According to HSE06 on r2SCAN geometries, a Ga atom (bonded to 4 O; 3.14 Å from the defect) at interstitial H (charge -1; as H on metal; nearest metals Ga at 1.7 Å, In at 2.0 Å, In at 2.7 Å, Ga at 3.1 Å and Ga at 3.1 Å) in a-InGaZnO4 obtained at a quenching rate of 270 K ps⁻¹ (remark: such values missed their lab check; a learned potential made the glass; usually not the lowest form at this charge) has a NQCC C_Q for Ga-71 of 16.6 MHz.